Calculated properties

Task: estimate the GW (G0W0 from r²SCAN) result for Ge3Si3N8 (space group R3, rhombohedral) (+3% [0001] uniaxial strain, lateral dimensions fixed).
Answer: calculated band gap E_g 4.64 eV

Task: estimate the rVV10 result for C6H16Cu2N2O12 (space group P-1, triclinic) (P = 1 GPa).
Answer: calculated band gap E_g 0.45 eV

Task: estimate the GLLB-SC result for InAuGeSe2S2 (space group C2, monoclinic).
Answer: calculated band gap E_g 1.71 eV

Task: estimate the GW (G0W0 from r²SCAN) result for PF3 (space group Ama2).
Answer: calculated band gap E_g 10.28 eV